rev-vdW-DF2 gives solid Cu(tmeda)(C6F12O3) (C6F12O3 has SMILES [O-]C(OC([O-])(C(F)(F)F)C(F)(F)F)(C(F)(F)F)C(F)(F)F) (molecular crystal, space group P1, 2 formula units per primitive cell) a D_calc of 1.897 g/cm3. rev-vdW-DF2 gives solid Fe(C13H19)2 (C13H19 has SMILES C=C(C)[CH-]C1=CCC2CC1C2(C)C) (molecular crystal structure, sp. gr. P21, primitive cell containing 2 f.u.) a D_calc of 1.258 g/cm3 and a length of the unique-axis lattice vector of 11.481 Å. rev-vdW-DF2 gives solid Ti(C8H14NO2)2(NEt2)2 (C8H14NO2 has SMILES COCCN=C(C)C=C(C)[O-]) (hypothetical P21/c molecular crystal with 4 formula units in the primitive cell, packing taken from the Zr analog) a D_calc of 1.229 g/cm3 and a length of the unique-axis lattice vector of 11.123 Å. r2SCAN+rVV10 predicts that calcium and tantalum co-doped Hf0.5Zr0.5O2, monoclinic P21/c polymorph, 3.12% and 6.25% of cation sites respectively (relaxed lattice parameters and positions (zero stress), one Zr15Hf14Ta2CaO64 SQS, no configurational averaging) has a mass density ρ of 7.943 g/cm3 and an effective polar-mode frequency of 344 1/cm. r2SCAN+rVV10 predicts that polar orthorhombic (Pca21) HfO2 with Ba on 6.25% of the cation sites and compensating vacancies on 3.12% of the O sites ((001) film at -2% biaxial strain, one quasi-random Hf30Ba2O62 cell) has a mass density ρ of 10.458 g/cm3 and an effective polar-mode frequency of 315 1/cm. r2SCAN+rVV10 predicts that polar orthorhombic (Pca21) ZrO2 with La on 3.12% of the cation sites and V on 3.12% of the cation sites (stress-free, one quasi-random Zr30LaVO64 cell) has a mass density ρ of 5.970 g/cm3 and an effective polar-mode frequency of 285 1/cm. rev-vdW-DF2 predicts that solid In(C8H18PS2)3 (C8H18PS2 has SMILES CC(C)CP(=S)([S-])CC(C)C) (molecular crystal, space group R-3, Z = 2 in the primitive cell) has a D_calc of 1.381 g/cm3, a lattice constant a of 14.400 Å, a lattice constant c of 29.842 Å and a wavenumber of the lowest-lying optical phonon at the Brillouin zone center of 19 1/cm. r2SCAN+rVV10 gives wurtzite-type ZnS with magnesium substituted on 25% of the cation sites (relaxed lattice parameters and positions (zero stress), one Zn36Mg12S48 SQS, no configurational averaging) a mass density ρ of 3.596 g/cm3, an effective polar phonon frequency perpendicular to the c axis of 296 1/cm and an effective frequency of polar phonons polarised along c of 291 1/cm. r2SCAN+rVV10 predicts that wurtzite GaN with Fe on 4.17% of the cation sites (stress-free, one quasi-random Ga46Fe2N48 cell) has a mass density ρ of 6.096 g/cm3, an effective polar phonon frequency perpendicular to the c axis of 554 1/cm and an effective frequency of polar phonons polarised along c of 531 1/cm. PBEsol predicts that a-W30Si45N25 (melted and then quenched) (remark: not fully relaxed; a learned potential made the glass) has a dens. of 8.84 g/cm3. PBEsol predicts that randomly placed Ag atoms on Ti sites in TiSi2 (Fddd) (11.9 per 100 lattice sites, or 36% of the Ti sites) has a ρ_calc of 4.79 g/cm3 and a volume dilatation referred to a perfect lattice of as many sites (uncertain by no less than 0.5 percentage points) of 5.1 %. PBEsol predicts that random substitution of ruthenium by silver in ruthenium metal (#194) (concentration of 12.0 per 100 host sites) has a ρ_calc of 12.5 g/cm3 and a volume dilatation referred to a perfect lattice of as many sites (uncertain by no less than 0.5 percentage points) of 2.6 %.